Computed values

When Ni4Si2Zr3 (P-62m) is calculated with PBEsol, the minimum optical phonon frequency ω_min at the Γ point (imaginary modes negative) is 119.7 cm⁻¹.

When a two-dimensional structure of MoNbS6Ti is calculated with PBEsol, the ΔH_f is -1.0 eV per atom.

We ran r2SCAN on the CuMgPdZr (110) surface (F-43m) (11.3 Å slab) and found that its surface energy σ is 1.5 J m-2.

When Al4BaPbS8 (P422) is calculated with PBEsol, the ΔH_f is -1.2 eV per atom.

When the AuSn (001) surface (Pnma) (11.1 Å slab) is calculated with HSE06, the average DOS within approximately ±0.4 eV of the Fermi level is 0.410 states/eV per atom.

We ran vdW-DF3-opt2 on a substitutional Pt impurity at the Ca site (11-fold site) in Ca3OSi (Imma) (substituted fraction x = 1/18) (remark: doubtful: it includes the strain energy of another functional's geometry) and found that its substitution energy is 1.3 eV.

We ran PET-OMAD-S (machine-learned potential) on Cs3La3STe5 (Cm) and found that its ΔH_f is -1.4 eV per atom.

When a neutral Y vacancy defect (12-fold site) in Ru3Y3Zn8 (C2/m) (28 atoms per supercell, pure elements as reference) is calculated with optB88-vdW (remark: doubtful: it includes the strain energy of another functional's geometry), the formation energy is 2.8 eV.